Computed values

compound; system; functional; remark; result
free-standing (001) slab of tetragonal (P42/nmc) ZrO2 with 2 cation layers; indexed in a 3.6 × 3.6 × 5.2 Å basis, double-sided H2O adsorption, 2 per side per 26 Å² cell; LDA on r²SCAN+rVV10 geometries; "not checked against measurements; the film left that phase as it relaxed, and what it became depends on the search"; "surface excess energy per unit area relative to the parent crystal and gaseous H2O at 0 K, averaged over both sides -0.643 J m⁻²; energy measured from the monoclinic (P21/c) bulk and a reservoir of free H2O at 0 K -464.0 meV per cation"
free-standing (001) slab of tetragonal (P42/nmc) Hf0.5Zr0.5O2 with 6 cation layers; 4 H2O adsorbed on each side of the slab per 26 Å² cell, Hf and Zr on alternating planes, indexed to a 3.6 × 3.6 × 5.2 Å bulk cell; HSE06 on r²SCAN+rVV10 geometries; "not checked against measurements; the film left that phase as it relaxed, and what it became depends on the search"; "surface excess energy per unit area relative to the parent crystal and gaseous H2O at 0 K, averaged over both sides -0.864 J m⁻²; energy measured from the monoclinic (P21/c) bulk and a reservoir of free H2O at 0 K -106.0 meV per cation"
a free-standing (110) film of 4 cation layers cut from tetragonal (P42/nmc) HfO2; indexed on a 3.6 × 3.6 × 5.2 Å cell, with 2 × (O replaced by 2 F) on each face per 26 Å² cell; one-shot HSE06 on r²SCAN+rVV10 orbitals and geometries; "not checked against measurements; the film left that phase as it relaxed, and what it became depends on the search"; "surface excess energy per unit area, averaged over the top and bottom surfaces and referenced to the crystal and free HF and H2O at 0 K -1.668 J m⁻²; energy with respect to the bulk monoclinic (P21/c) phase and isolated HF and H2O molecules at 0 K -521.2 meV per cation"